Simulation summary

crystal & space group & case & method & remark & calculated band gap [eV] \\
\hline
silver copper oxide (AgCuO$_2$) & P2$_1$/c, #14 & +1.8% shear deformation between [100] and [010] & LAK & doubtful: so small a gap may close between the k-points & 0.08 \\